crystal	system	method	remark	thermochemical threshold energy at 0 K [eV]
dissociative attachment of a free electron to an isolated SiF molecule to form Si⁻ and F	-	r2SCAN-D4//ωB97X-D3(BJ)	not checked against measurements	4.52
gas-phase dissociative electron attachment e⁻ + Nb(NEt2) → Nb⁻ + NEt2	-	ωB97M-V//ωB97X-D3(BJ)	not checked against measurements; an atom's spin-orbit lowering may be too small	2.59
the gas-phase ion-pair formation e⁻ + C2F3I → CF2CI⁺ + F⁻ + e⁻	parent molecule: trifluoroiodoethylene	CCSD(T)//ωB97X-D3(BJ)	not checked against measurements	10.33
the gas-phase dissociative electron attachment e⁻ + SnFI3 → SnI3⁻ + F	-	PBE0-D3(BJ)//ωB97X-D3(BJ)	not checked against measurements	0.47
free-electron attachment to gas-phase Pd(CO) producing the atomic palladium anion and neutral CO	-	PBE0-D3(BJ)//ωB97X-D3(BJ)	not checked against measurements	1.40
the gas-phase dissociative electron attachment e⁻ + BCl3(py) → BCl2(py)⁻ + Cl	py: pyridine	r2SCAN-D4//ωB97X-D3(BJ)	not checked against measurements	2.77
free-electron attachment to gas-phase In(OSiH3) producing the atomic indium anion and neutral SiH3O	-	r2SCAN-D4//ωB97X-D3(BJ)	not checked against measurements; an atom's spin-orbit lowering may be too small	3.84
gas-phase dissociative ionization e⁻ + CoH(chd) → CoH⁺ + chd + 2 e⁻	chd: 1,3-cyclohexadiene	ωB97M-V//ωB97X-D3(BJ)	not checked against measurements	9.58
the gas-phase dissociative ionization e⁻ + ReO2(NMe2) → ReO2 + NMe2⁺ + 2 e⁻	-	ωB97M-V//ωB97X-D3(BJ)	not checked against measurements; a ground state's spin is unsure; the ion is taken intact, though it has a lower isomer	13.27
gas-phase dissociative ionization e⁻ + Zr(OMe)4(NH3) → Zr(OMe)3(NH3)⁺ + OCH3 + 2 e⁻	-	ωB97M-V//ωB97X-D3(BJ)	not checked against measurements	9.11
the gas-phase dissociative electron attachment e⁻ + Al(Me-amd) → Al⁻ + Me-amd	Me-amd: N,N'-dimethylacetamidinato	r2SCAN-D4//ωB97X-D3(BJ)	not checked against measurements	3.59
dissociative ionization of gaseous SnS by electron impact to form Sn⁺ + S + 2 e⁻	-	B2GP-PLYP-D3(BJ)//ωB97X-D3(BJ)	not checked against measurements	11.93
gas-phase dissociative ionization e⁻ + InMe2(OMe) → InMe(OMe) + CH3⁺ + 2 e⁻	-	r2SCAN-D4//ωB97X-D3(BJ)	not checked against measurements	12.48
gas-phase NH3⁺ formation via e⁻ + HfCl3(NH3) → HfCl3 + NH3⁺ + 2e⁻	-	CCSD(T)//ωB97X-D3(BJ)	not checked against measurements	11.13
O⁻ + N(OH)⁺ ion-pair channel of gas-phase HONO under electron impact	parent molecule: nitrous acid	PBE0-D3(BJ)//ωB97X-D3(BJ)	not checked against measurements	13.87
gas-phase electron-impact dissociative ionization CaO + e⁻ → O⁺ + Ca + 2e⁻	-	PBE0-D3(BJ)//ωB97X-D3(BJ)	not checked against measurements	17.90
gas-phase EI fragmentation pathway InH2(NH2) + e⁻ → [InH2]⁺ + NH2 + 2e⁻	-	ωB97M-V//ωB97X-D3(BJ)	not checked against measurements	9.96
gas-phase DEA reaction CHF3 + e⁻ → CF3⁻ + H	-	B2GP-PLYP-D3(BJ)//ωB97X-D3(BJ)	not checked against measurements	2.77
gas-phase dissociative ionization e⁻ + SrMe → Sr⁺ + CH3 + 2 e⁻	-	B2GP-PLYP-D3(BJ)//ωB97X-D3(BJ)	not checked against measurements	7.01
gas-phase DEA reaction IrH2Cl2 + e⁻ → IrH2Cl⁻ + Cl	-	r2SCAN-D4//ωB97X-D3(BJ)	not checked against measurements	1.23
dissociative ionization of gaseous SnI3 by electron impact to give rearranged SnI2⁺, neutral I and 2 outgoing electrons	-	CCSD(T)//ωB97X-D3(BJ)	not checked against measurements	9.70
the gas-phase ion-pair formation e⁻ + Mo(CO)5(N2) → Mo(CO)4(N2)⁻ + CO⁺ + e⁻	-	PBE0-D3(BJ)//ωB97X-D3(BJ)	not checked against measurements	13.82
gas-phase DEA reaction RuClBr3 + e⁻ → RuBr3⁻ + Cl	-	B2GP-PLYP-D3(BJ)//ωB97X-D3(BJ)	not checked against measurements	-0.84
gas-phase dissociative ionization e⁻ + Ir(Me-amd)(C2H4)2 → Ir(C2H4)2 + Me-amd⁺ (rearranged) + 2 e⁻	Me-amd: N,N'-dimethylacetamidinato	B2GP-PLYP-D3(BJ)//ωB97X-D3(BJ)	not checked against measurements	11.89
gas-phase dissociative ionization e⁻ + MoCp(CO)(NO) → MoCp(CO)⁺ + NO + 2 e⁻	-	B2GP-PLYP-D3(BJ)//ωB97X-D3(BJ)	not checked against measurements	10.38
the gas-phase dissociative electron attachment e⁻ + BFCl2 → BCl2 + F⁻	-	B2GP-PLYP-D3(BJ)//ωB97X-D3(BJ)	not checked against measurements	3.68
free-electron attachment to gas-phase Se(OH) producing the atomic selenium anion and neutral OH	-	B2GP-PLYP-D3(BJ)//ωB97X-D3(BJ)	not checked against measurements	0.83
gas-phase dissociative attachment (e + AlCl(PH3) → PH3 + AlCl⁻)	-	PBE0-D3(BJ)//ωB97X-D3(BJ)	not checked against measurements	-0.10
gas-phase dissociative ionization e⁻ + ZnMe(GeH3) → Zn(GeH3) + CH3⁺ + 2 e⁻	-	PBE0-D3(BJ)//ωB97X-D3(BJ)	not checked against measurements	12.87
gas-phase DI channel e⁻ + IrOCl4 → 2e⁻ + IrCl4⁺ + O	-	r2SCAN-D4//ωB97X-D3(BJ)	not checked against measurements	12.54
gas-phase ion-pair formation e⁻ + ZrCl2(OiPr) → ZrCl2⁻ + OiPr⁺ (rearranged) + e⁻	-	r2SCAN-D4//ωB97X-D3(BJ)	not checked against measurements	9.55
gas-phase dipolar dissociation e⁻ + AlH3(OH2) → AlH3⁻ + H2O⁺ + e⁻	-	B2GP-PLYP-D3(BJ)//ωB97X-D3(BJ)	not checked against measurements	12.94